Calculated properties

* Fe10O11 in P-1: r2SCAN+U net magnetic moment μ 0.00 μB per atom
* La2Bi7O14 in P1: r2SCAN+rVV10 net magnetic moment μ 0.00 μB per atom